Simulation summary

WC gives Pt2Si2S3O3 (Cm) (remark: doubtful: it includes the strain energy of another functional's geometry) a formation energy referenced to the C2/m phases of PtSiS₃ and PtSiO₃ of -1.403 meV atom⁻¹.

LDA predicts that monoclinic Pt₂Si₂S₅O (No. 8) (remark: doubtful: it includes the strain energy of another functional's geometry) has a formation energy referenced to the C2/m phases of PtSiS₃ and PtSiO₃ of -16.28 meV atom⁻¹.